Simulation summary

DFT (PBEsol) predicts that neutral V_C (site 1 of 3) in ordered Hf₀.₂Zr₀.₈C in C2/m, #12 (30-atom cell, chemical potentials of the pure elements) has a formation energy E_f of 0.9 eV.
DFT (PBEsol) predicts that Ru substituting for Ti in Ti2AlC MAX phase in P63/mmc (1 in 16) has a substitutional energy of 1.2 eV.
r2SCAN+SOC gives the (100) surface of Au3Ag in I4/mmm (8.1 Å film) (remark: doubtful: it includes the strain energy of another functional's geometry) a specific surface energy of 1.1 J/m2.
DFT (PBEsol) predicts that neutral Co_Ga (8-fold site) in Co₄Ga₃Sn in R3̄m, #166 (32 atoms per supercell) has a mean density of states in a window of roughly ±0.4 eV centred on E_F of 0.688 states/eV per atom, a spin polarization near the Fermi level of -10.06 %, a total spin moment m_s of the cell of 10.15 μ_B and a highest spin moment of any atom of 1.664 μ_B.
r2SCAN meta-GGA gives neutral Hf_Te in Hf₃Te in P1, #1 (32 atoms per supercell) an average outward relaxation of the first-neighbor shell around the defect of -0.008 Å and a maximum displacement of a host atom from its unrelaxed position of 0.208 Å.
DFT (PBEsol) predicts that Ni₂ZrGe₂ in P4/nmm, #129 has a mean density of states in a window of roughly ±0.2 eV centred on E_F of 0.511 states/eV per atom, a G_H of 51.91 GPa, a polycrystalline Young's modulus (Hill) of 140.9 GPa, a stiffness matrix element C11 of 222.1 GPa, a stiffness matrix element C12 of 115.0 GPa and a stiffness matrix element C13 of 151.2 GPa.
r2SCAN meta-GGA gives LaMn4Al8 in C2/m (remark: not the ground state) a mean density of states in a window of roughly ±0.4 eV centred on E_F of 0.504 states/eV per atom, a spin polarization near the Fermi level of -39.30 % and a highest spin moment of any atom of 3.088 μ_B.
DFT (PBEsol) predicts that SrPb3Ti4O12 in Amm2 has a computed largest eigenvalue gap in the neighborhood of the Fermi level of 1.773 eV and a computed ε(lowest unoccupied) − ε(highest occupied) of 1.773 eV.
mBEEF predicts that the (100) surface of CaNi2Ga2 in P4/nmm (4.1 Å film) (remark: doubtful: it includes the strain energy of another functional's geometry) has a specific surface energy of 1.1 J/m2.
r2SCAN+D3(BJ)-ATM gives the Mg₅VO₆ (010) surface in C2/m, #12 (13.4 Å thick) a work function of 3.3 eV.
optB88-vdW gives Fe_Pt in PtAu₂ in I4/mmm, #139 (1 out of 9) (remark: doubtful: it includes the strain energy of another functional's geometry) a substitutional energy of 0.1 eV.
r2SCAN+SOC gives the (100) surface of TaWMo2 in Immm (11.1 Å film) a specific surface energy of 3.8 J/m2.